PtMgAs [F-43m, No. 216] / N12 / compression modulus: 106 GPa
Nb₃TaSe₂ [P4mm, No. 99] / PET-OMAD-S (machine-learned potential) (remark: doubtful: it includes the strain energy of another functional's geometry) / enthalpy of mixing ΔH_mix from the P4/nmm end members Ta₂Se and Nb₂Se: -14.34 meV atom⁻¹
SnHf₂S₂Se₄ [P3m1, No. 156], biaxially strained by +1.5% in the (0001) plane / r2SCAN+D3(BJ) / strain energy E_s: 5.112 meV atom⁻¹ / average in-plane stress (tensile positive): 2.169 GPa
Rh3Cu6InSn2 [C2/m], +1.5% shear strain between [010] and [100] / DFT (PBEsol) / DOS within ~0.4 eV of E_F: 0.367 states/eV per atom / strain energy E_s: 0.725 meV atom⁻¹ / shear stress: 1.105 GPa